First-principles data

Calculations on the dissociation of Mo(NH2)(CO)3* into Mo(CO)3* and NH2* on Mo/N-terminated β-Mo2N(001) with harmonic transition-state theory on r2SCAN+rVV10//rev-vdW-DF2 (remark: the same calculation in rev-vdW-DF2 missed its lab check on barriers) yield a log10 of the forward rate constant in s⁻¹ at 200 °C of 4.7, a log10 of the forward rate constant in s⁻¹ at 300 °C of 6.2, a log10 of the forward rate constant in s⁻¹ at 400 °C of 7.2 and a common logarithm of the rate constant of the back reaction in s⁻¹ per site, at 300 °C and unit coverages of 8.4.
Calculations on the reaction TaCp(CO)4* → TaCp(CO)3* + CO* on Al-terminated Al3Ta(110) with harmonic transition-state theory on optB88-vdW//rev-vdW-DF2 (remark: the same calculation in rev-vdW-DF2 missed its lab check on barriers) yield a log10 of the forward rate constant in s⁻¹ at 200 °C of 9.4, a log10 of the forward rate constant in s⁻¹ at 300 °C of 9.8, a log10 of the forward rate constant in s⁻¹ at 400 °C of 10.0, a common logarithm of the rate constant of the back reaction in s⁻¹ per site, at 300 °C and unit coverages of 0.7 and a reactive sticking coefficient at 300 °C (log10) of -1.2.